Simulation summary

We ran r2SCAN+rVV10 on the reaction Ti-O + CH3OH → Ti-OCH3 + H-O of one molecule with one Ti-O bond in TiO2 in the amorphous state (one 1.84 Å bond screened for a low transition-state energy, first shell of attacked Ti: 6 O, of leaving O: 2 Ti at 101° from the bond, before the molecule is introduced) (remark: a learned potential made the glass) and found that its Bader charge of the attacked Ti is 2.30 e and its Bader charge of the leaving O is -1.14 e.